Calculated properties

compound	space group	system	method	result
orthorhombic perovskite barium titanium oxide	-	biaxially strained by +2.4% in the (001) plane	DFT (LDA)	energy difference ΔE with respect to the unstrained lattice 16.03 meV atom⁻¹; mean biaxial stress (tension positive) 8.300 GPa
diopside (calcium magnesium metasilicate)	C2/c, #15	+0.75% axial strain in the [010] direction	rigid-ion Morse (force field)	energy difference ΔE with respect to the unstrained lattice 0.257 meV atom⁻¹; uniaxial stress (+ tensile, − compressive) 0.962 GPa
SSeSn	P2/m, #10	uniaxially strained by +3% along [001], zero transverse strain	SevenNet-l3i5+D3(BJ) (machine-learned potential)	energy difference ΔE with respect to the unstrained lattice 6.034 meV atom⁻¹; uniaxial stress (+ tensile, − compressive) 2.515 GPa
breithauptite (nickel antimonide)	P6_3/mmc, #194	uniaxially strained by +2% along [0001], zero transverse strain	MACE-MPA-0 (machine-learned potential)	energy difference ΔE with respect to the unstrained lattice 3.703 meV atom⁻¹; uniaxial stress (+ tensile, − compressive) 3.242 GPa